Simulation summary

According to rev-vdW-DF2, monoclinic C<sub>7</sub>H<sub>8</sub>Cl<sub>2</sub>O<sub>4</sub> [C2] (under 8 GPa) has an effective mass of electrons of 4.10 m_e.
At the DFT-PBEsol level, rhombohedral HgBe<sub>4</sub>SSe<sub>4</sub> [R3m] shows an effective mass of electrons of 0.23 m_e.
At the DFT-r2SCAN level, fluorite calcium fluoride shows an effective mass of electrons of 0.56 m_e.
At the mBJ level, Be4CdTe5 [I-4m2] (remark: doubtful) shows an effective mass of electrons of 0.42 m_e.
According to DFT-HSE06, Ge6SSe3Te2 [P3m1] (+3% biaxial strain in the (0001) plane, other dimensions held) has an effective mass of electrons of 0.26 m_e.
According to DFT-PBEsol, monoclinic AgAlSnS<sub>4</sub> [C2] (keeping the AgAlGeS<sub>4</sub> lattice) has an effective mass of electrons of 0.26 m_e.
According to mBJ, cubic HfFe<sub>2</sub>Ge [Fm-3m] (remark: doubtful) has an effective mass of electrons of 1.55 m_e.
According to PBEsol+D3, monoclinic Au<sub>2</sub>I<sub>4</sub>BrCl [Pm] (remark: doubtful) has an effective mass of electrons of 0.41 m_e.